DFT results

* Ca₂AuP [Fm3̄m]: vdW-DF3-opt2 hole mass (harmonic mean over directions) 0.091 m_e, shear modulus (Hill average) 34.37 GPa, Young's modulus (Hill average) 86.56 GPa, elastic constant C11 132.6 GPa, elastic constant C12 23.60 GPa
* Mg3Zn2Se2Te3 [R3m]: TM hole mass (harmonic mean over directions) 0.344 m_e
* Pb₄Sn₂S₂TeSe₃ [C2]: HSE12 (remark: doubtful) hole mass (harmonic mean over directions) 0.123 m_e
* CaMgSe₂ [R3m]: GLLB-SC hole mass (harmonic mean over directions) 0.523 m_e
* MgCdZnO₃ [P3m1]: TASK (remark: doubtful) hole mass (harmonic mean over directions) 1.029 m_e
* Mg₄Sn₃GeAs₈ [P1]: DFT (PBEsol) hole mass (harmonic mean over directions) 0.172 m_e, shear modulus (Hill average) 21.50 GPa, Young's modulus (Hill average) 56.65 GPa, Poisson's ratio (Hill average) 0.318, longitudinal speed of sound in a polycrystal 4.296 km/s
* ZnPb₂Br₅Cl [Cm]: DFT (PBEsol) hole mass (harmonic mean over directions) 0.937 m_e, shear modulus (Hill average) 7.79 GPa, Young's modulus (Hill average) 20.20 GPa, Poisson's ratio (Hill average) 0.296, longitudinal speed of sound in a polycrystal 2.174 km/s
* Gd₆TeO₁₂ [R3̄]: DFT (PBEsol) hole mass (harmonic mean over directions) 2.008 m_e, shear modulus (Hill average) 67.67 GPa, Young's modulus (Hill average) 176.0 GPa, elastic constant C11 235.6 GPa, elastic constant C12 114.4 GPa, elastic constant C13 93.76 GPa
* TiRhAs [F4̄3m]: SCAN+rVV10 hole mass (harmonic mean over directions) 0.538 m_e
* YAgSeS [P3m1], periodic 1/1 multilayer: TASK hole mass (harmonic mean over directions) 0.508 m_e
* Sc4In3N7 [R3m]: DFT-LDA hole mass (harmonic mean over directions) 0.417 m_e
* PbGe₂Te₃ [Cm]: rev-vdW-DF2 hole mass (harmonic mean over directions) 0.196 m_e, shear modulus (Hill average) 17.77 GPa, Young's modulus (Hill average) 44.71 GPa, Poisson's ratio (Hill average) 0.258, longitudinal speed of sound in a polycrystal 2.922 km/s
* LiTl2GaF6 [P-3m1]: DFT (PBEsol) (remark: doubtful) hole mass (harmonic mean over directions) 1.576 m_e
* Rb₂TlInTe₂ [Pm]: DFT (r2SCAN) hole mass (harmonic mean over directions) 0.835 m_e, highest zone-centre vibration of the computed cell 126.8 cm⁻¹
* Pb₄SSe₂Te [R3m]: optB88-vdW (remark: doubtful) hole mass (harmonic mean over directions) 0.134 m_e
* Al₄NP₂As [P4̄m2]: DFT (r2SCAN) (remark: doubtful) hole mass (harmonic mean over directions) 0.353 m_e
* MgAg₂GeSSe₃ [Cm]: DFT (r2SCAN) hole mass (harmonic mean over directions) 0.345 m_e
* CsRb₂As [Fm3̄m]: DFT (r2SCAN) hole mass (harmonic mean over directions) 0.905 m_e
* C2ZnN2S2 [P21/c]: OFR2 (remark: doubtful) hole mass (harmonic mean over directions) 3.484 m_e
* Ba₂PbS₃ [P3̄m1]: DFT (r2SCAN) (remark: doubtful: two programs disagree under PBEsol) hole mass (harmonic mean over directions) 0.558 m_e
* AgInCl₃Br [P1]: r2SCAN+D3(BJ)-ATM (remark: doubtful) hole mass (harmonic mean over directions) 1.839 m_e
* K₃RbAg₂Sb₂ [Pm]: DFT (r2SCAN) hole mass (harmonic mean over directions) 1.683 m_e, highest zone-centre vibration of the computed cell 190.0 cm⁻¹, energy of mixing from Rb2AgSb and K2AgSb in the Cmcm structure 2.953 meV/atom
* Zn₂SnSe₄ [I4̄]: OFR2 hole mass (harmonic mean over directions) 0.273 m_e
* AgZn₂AlSe₂S₂ [Fmm2]: optB86b-vdW (remark: doubtful) hole mass (harmonic mean over directions) 0.850 m_e